First-principles data

* F-covered monoclinic HfO2(-111), 18.3 F atoms/nm², ligand transfer F* + Ga(CH3)3 → CH3* + GaF(CH3)2, which hands CH3 to a top Hf atom (originally bonded to 5 F and 3 O), 1.31 nm² cell: r²SCAN+rVV10 (remark: the starting site has a lower form; the surface is metastable, as it has a lower form) length of the new C-Hf bond in the product 2.19 Å
* β-Si3N4(0001) with 6.0 OH and 6.0 NH per nm², reaction O-H* + Hf(MeCp)2Me(OMe) → O-Hf(MeCp)2Me* + MeOH (Hf(MeCp)2Me(OMe) = methoxo(methyl)bis(methylcyclopentadienyl)hafnium), 1.50 nm² cell: r²SCAN+rVV10 (remark: not checked against measurements; the slab has a lower form) reaction energy (from the separated reactants to the adsorbed products) -0.64 eV, reaction energy (from the separated reactants to the separated products) -0.45 eV, reaction energy (from the separated reactants to the separated products, with the surface annealed) -0.57 eV, desorption energy of the gaseous product 0.19 eV
* wurtzite GaN with 4.17% Ca and 4.17% Si on the cation sublattice, stress-free, one quasi-random Ga44Ca2Si2N48 cell, lowest unconstrained path found for polarization reversal in 48 formula units: r²SCAN+rVV10 (remark: not checked against measurements) switching barrier 112.6 meV per formula unit
* chlorine transfer from SiCl2* to the Sc/Si-terminated ScSi(010) surface (c < a < b axis convention) to give SiCl* and Cl*: harmonic transition-state theory on optB88-vdW//rev-vdW-DF2 (remark: the same calculation in rev-vdW-DF2 missed its lab check on barriers; the program warned about an electronic state; a bond is so stretched that an adsorbate may be little more than its pieces; the barrier may be far too high, as the path may not begin at the reactant's lowest pose; only an estimate, as no saddle converged) log10 of the backward rate constant in s⁻¹ (300 °C, per site at unit coverages) -3.6
* HexSH adsorbed on bare W(110), coverage 0.88 per nm², intact: rev-vdW-DF2 (remark: the same calculation in r2SCAN+rVV10 missed its lab check; at best metastable, as a reacted form is lower in r2SCAN+rVV10) adsorption energy (negative if bound) -2.04 eV
* bare Mo(110) substrate, ordered monolayer of the phosphonic acid C11H23O3P (R-PO(OH)2 → RPO3H* + ½ H2, R = undec-10-enyl): r²SCAN+rVV10 on rev-vdW-DF2 geometries (remark: not checked against measurements; a small difference, which magnifies errors) reaction energy per added molecule (on going from 3.58 to 4.09 per nm², negative if favourable) -4.3 eV, reaction energy per added molecule (on going from 4.09 to 4.77 per nm², negative if favourable) -5.0 eV
* pristine NiSi(010) in the Pnma setting with b as the smallest lattice parameter, Cl atom (bonded to Si, and to Si of the surface) of intact adsorbed SiCl4, coverage 0.89 per nm²: r²SCAN ΔSCF on r²SCAN+rVV10 geometries (remark: not checked against measurements; the thin slab distorts; the surface is metastable, as it has a lower form; at best metastable, as a reacted form is lower) core-level Cl 2p3/2 binding-energy shift (relative to Cl bonded to Si in gaseous SiCl4, after adding the adsorbate-free surface's work function) -2.29 eV, initial-state part of the Cl 2p3/2 shift (relative to Cl bonded to Si in gaseous SiCl4, after adding the adsorbate-free surface's work function) 0.68 eV, final-state (screening) part of the Cl 2p3/2 shift (relative to Cl bonded to Si in gaseous SiCl4, after adding the adsorbate-free surface's work function) -2.97 eV
* gas-phase reaction Ta(NtBu)(NEtMe)3 → Ta(NtBu)H(NEtMe)2 + MeN=CHMe: transition-state theory on r²SCAN-D4//PBE0-D3(BJ) (remark: not checked against measurements) log10 of the high-pressure rate constant in s⁻¹ (200 °C) -6.5, log10 of the high-pressure rate constant in s⁻¹ (300 °C) -3.0, log10 of the high-pressure rate constant in s⁻¹ (400 °C) -0.6
* amorphous mixed oxide of indium, gallium and zinc in the atomic proportions 2:1:1, In atom (bonded to 5 O and 1 H; to 6 O without the defect; 2.02 Å from the defect) at an O vacancy holding two H (charge 0; as two H on metals; the missing O was bonded to 2 In and 2 Zn; nearest metals Zn at 2.0 Å, In at 2.1 Å, In at 2.2 Å, Zn at 2.5 Å and Zn at 3.4 Å): r2SCAN meta-GGA (remark: such values missed their lab check, which had only other elements; a learned potential made the glass) quadrupole coupling C_Q of ¹¹⁵In -107 MHz, field-gradient asymmetry η 0.35
* amorphous SiO2 of low density, one Xe atom, at one cell's bottleneck, in a ring of 10 Si and 10 O atoms, centred 2.04 Å from the nearest atom of the undisturbed glass, closest contact Xe to O 2.93 Å: rev-vdW-DF2 on r²SCAN+rVV10 geometries (remark: not checked against measurements; the glass is a bond-switching model) barrier to permeation (highest point of the easiest path through the glass, relative to the free gas) 1.52 eV, barrier to diffusion (highest point of the easiest path through the glass, relative to the lowest site) 1.83 eV
* ZrC in Fm-3m, (1 0 0) surface, 16.5 Å slab, relaxed in the 1×1 cell, cut between atomic planes 2.36 Å apart, with Zr and C outermost on both sides, for the C atom 2.31 Å below the outermost atom: r2SCAN meta-GGA outward displacement from the bulk site 0.02 Å, lateral displacement from the bulk site 0.00 Å, Bader charge -2.00 e, shortest C-Zr distance 2.253 Å
* gas-phase reaction MoO2Br2 + SiH(NH2)3 → MoH(O)(OSi(NH2)3)Br2, second reactant: a molecular model of a hydride on nitride; surface modeled: silicon nitride: ωB97X-D3(BJ) (ωB97X-V for some structures) (remark: another of the model's groups binds in the highest saddle, which may lie too low) activation entropy at 298 K and 1 bar (from separated reactants, singlet path) -199.1 J/(mol K), zero-point contribution to the activation enthalpy (from separated reactants, singlet path) 7.9 kJ/mol
* I⁻ binding to [Ru(H2O)6]³⁺ in water to give [RuI(H2O)5]²⁺ and H2O: ωB97M-V/SMD//B3LYP-D4 with 12 explicit outer waters (remark: this method missed its lab check; the method's mean absolute error on like measurements is 1.8 log units) log10 of the binding constant at 25 °C 2.3, standard Gibbs energy of reaction at 25 °C -12.9 kJ/mol
* ABC-type thermal ALD of Ru on Ru(0001) (A = [RuCl2(CO)3]2, B = O2, C = H2), doses: 10 Pa for 2 s then 100 Pa for 10 s then 100 Pa for 10 s, with 5 s purges: a mean-field microkinetic model on r²SCAN+rVV10//rev-vdW-DF2 (worse than guessing on published processes) (remark: this model missed its lab check; the model has no sink for the precursor's carbon, so any that stays limits growth; unlimited, CVD-like growth from an endless supply of gas, with solid RuO2 favoured; the outcome rests on a by-product's vapour pressure, which is very unsure) net Ru growth per cycle (400 °C) 4.4 atoms/nm²
* wurtzite GaN with 16.7% Mg and 16.7% Si on the cation sublattice, stress-free, one quasi-random Ga32Mg8Si8N48 cell: DFT (PBEsol) (remark: not checked against measurements) static permittivity perpendicular to c (at fixed strain) 10.07, static permittivity along c (at fixed strain) 11.14
* InAs, P at an interstitial site (P_i): DD-RSH-CAM distance from the P atom to its nearest neighbour, As (charge +1) 2.31 Å
* a-Ga-Zn-O (cation ratio Ga:Zn = 1:5), O atom (neighbours Ga at 1.84 Å (which has 4 O), Zn at 1.84 Å (3 O), Zn at 1.90 Å (4 O); 3.41 Å from the defect) at an O vacancy holding one H (charge +1; as H on metal; the missing O was bonded to 4 Zn; nearest metals Zn at 1.7 Å, Zn at 2.1 Å, Zn at 2.8 Å, Zn at 3.2 Å and Zn at 3.6 Å): r²SCAN ΔSCF (remark: not checked against measurements; a learned potential made the glass; includes a lasting rearrangement of the glass; without the cell's charged background, about 0.2 eV higher per unit of positive charge) core-level O 1s binding-energy shift (relative to its element's mean in the defect-free film) 0.67 eV
* 5-layer stack of BN in Ab Bc Cb Ac Ca stacking, sites lettered from the bottom, anions in capitals: rev-vdW-DF2 with spin-orbit coupling (remark: not checked against measurements) conduction band minimum relative to the vacuum above (at M) -1.942 eV, share of the conduction band minimum on layer 1 from the bottom 8 %, share of the conduction band minimum on layer 2 from the bottom 37 %, share of the conduction band minimum on layer 3 from the bottom 39 %, share of the conduction band minimum on layer 4 from the bottom 14 %, share of the conduction band minimum on layer 5 from the bottom 2 %
* wurtzite GaN with Zn on 16.7% of the cation sites and Sn on 16.7% of the cation sites, stress-free, one quasi-random Ga32Zn8Sn8N48 cell: DFT-LDA (remark: not checked against measurements; the gap is narrow, which makes responses unsure) static permittivity perpendicular to c (at fixed strain) 11.51, static permittivity along c (at fixed strain) 12.69
* bilayer of α-In2Se3 (fourfold side down) in AbBcA BaAcB stacking, sites lettered from the bottom, anions in capitals: DFT-LDA (remark: not checked against measurements; rough, as the gap is nearly or fully closed; a layer's own planes slip at some shifts, so it may keep its form only by symmetry) interlayer spacing between the facing atomic planes 2.850 Å, electrostatic potential step (vacuum above minus below) -2061.2 mV, interlayer shear mode of rigid layers 13.3 cm-1, interlayer breathing mode of rigid layers 23.2 cm-1
* free-standing wz-AlN(11-20) (bulk space group P6_3mc, thickness of 10 cation layers), with 1 HF taken up on each face per 27 Å² cell: r²SCAN+rVV10 (remark: not checked against measurements) effective coordination number in cation layer 1 (counted from the surface, mean of both faces) 3.4, effective coordination number in cation layer 2 (counted from the surface, mean of both faces) 4.0, effective coordination number in cation layer 3 (counted from the surface, mean of both faces) 4.0, effective coordination number in cation layer 4 (counted from the surface, mean of both faces) 4.0, effective coordination number in cation layer 5 (counted from the surface, mean of both faces) 4.0
* Co_i in amorphous HfSiO4, charge 0, mean over cells' lowest sites: PBEsol on r²SCAN geometries (remark: not checked against measurements; a learned potential made the glass; the glass settled further in some cells; this method may prefer other sites) solution energy (against bulk Co) 2.98 eV, solution energy (against a free Co atom) -2.84 eV
* the gas-phase ion-pair formation e⁻ + RhMe(CO)4 → RhMe(CO)3⁻ + CO⁺ + e⁻: PBE0-D3(BJ)//ωB97X-D3(BJ) (remark: not checked against measurements) thermochemical threshold energy at 0 K 13.52 eV
* NaCl-type AlN with Lu substituting 25% of the cations, stress-free, one quasi-random Al36Lu12N48 cell: r²SCAN+rVV10 (remark: this method missed its lab check) energy relative to the wurtzite phase 293.9 meV per formula unit
* Si(100)-(2×1), with one H on each dimer atom, etch step (*Si)Si(OH)3 + H2O(g) + NH3(g) → *SiH + NH3(g) + Si(OH)4(g) (H2O breaking the last Si-Si back bond, with NH3 as the proton's relay; once the site has reacted with 2 H2O), 1.18 nm² cell: transition-state theory on ωB97M-V//r²SCAN+rVV10 with a CCSD(T) cluster correction (remark: r2SCAN+rVV10 missed its lab check on barriers) log10 of the rate constant of crossing the barrier in s⁻¹ (from the adsorbed state, 25 °C) 0.1, log10 of the rate constant of crossing the barrier in s⁻¹ (from the adsorbed state, 250 °C) 5.0, log10 of the rate constant of crossing the barrier in s⁻¹ (from the adsorbed state, 600 °C) 7.6
* non-crystalline InGaZnO4 formed by cooling at 270 kelvin per picosecond, Ga atom (neighbours O at 1.82, 1.85 and 1.88 Å; H at 1.57 Å; nearest metal Ga at 2.98 Å; 1.57 Å from the defect) at interstitial H (charge -1; as H on metal; nearest metals Ga at 1.6 Å, Ga at 2.3 Å, In at 2.5 Å, Ga at 3.0 Å and Ga at 3.2 Å): r2SCAN meta-GGA (remark: not checked against measurements; a learned potential made the glass; usually not the lowest form at this charge; without the cell's charged background, about 0.2 eV higher per unit of positive charge; with the core hole its sign may differ) initial-state Ga 1s binding-energy shift (relative to its element's mean in the defect-free film) 0.06 eV, initial-state Ga 1s binding-energy shift (relative to the same atom without the defect) -0.37 eV
* AlRu in Pm-3m, Co dopant on a Ru site (Co_Ru), rich limits set by the pure elements or spontaneous vacancies, ignoring other compounds: r2SCAN meta-GGA (remark: not checked against measurements) solution energy (Ru-rich, Co from bulk Co) 0.40 eV, solution energy (Al-rich, Co from bulk Co) -1.02 eV
* surface reaction Al(CH3)Cl2_ads → Al(CH3)Cl_ads + Cl_ads on single-crystal Ni(111): optB88-vdW//rev-vdW-DF2 (remark: the same calculation in rev-vdW-DF2 missed its lab check) energy of the transition state relative to the gas-phase reactant -1.76 eV
* gaseous OsI3, name: osmium triiodide: r²SCAN-D4//ωB97X-D3(BJ) electronic energy of the sextet relative to the quartet 0.35 eV, electronic energy of the doublet relative to the quartet 0.56 eV
* gas-phase oxidative addition Ru(PhEt) + H2O → RuH(PhEt)(OH), PhEt: ethylbenzene: transition-state theory with Eckart tunneling on PW6B95-D3(BJ)//ωB97X-D3(BJ) (ωB97X-V for some structures) (remark: the same calculation in ωB97M-V missed its lab check on rates; needs a change of spin, so may be far slower; may be far slower at low pressure) log10 of the rate constant in cm³ molecule⁻¹ s⁻¹ (100 °C, singlet path, high-pressure limit) -17.5, log10 of the rate constant in cm³ molecule⁻¹ s⁻¹ (200 °C, singlet path, high-pressure limit) -16.8, log10 of the rate constant in cm³ molecule⁻¹ s⁻¹ (300 °C, singlet path, high-pressure limit) -16.3, log10 of the rate constant in cm³ molecule⁻¹ s⁻¹ (400 °C, singlet path, high-pressure limit) -15.9
* a single Cu adatom on 4H-SiC(0001), with one H on each top Si atom: r²SCAN+rVV10 distance to the nearest H atom (at the easiest hop's saddle) 1.75 Å, height above the clean surface's outermost atom (at the easiest hop's saddle) 0.87 Å, Bader charge (at the easiest hop's saddle) 0.06 e, magnitude of its Hirshfeld spin moment (at the easiest hop's saddle) 0.64 μB
* SiMe2Cl2 adsorbed on bare anatase TiO2(101), coverage 0.86 per nm², intact: HSE06-D3//r²SCAN+rVV10 (remark: not checked against measurements; at best metastable, as a reacted form is lower in r2SCAN+rVV10) adsorption energy (negative if bound) -0.98 eV